First-principles data

| Crystal | Symmetry | System | Functional | Density of states within about 0.4 eV of the Fermi level [states/eV per atom] |
|---|---|---|---|---|
| intermetallic MgCuIn₄ | I4/mcm | Au_Cu, sublattice concentration 1/4 | r2SCAN+SOC | 0.277 |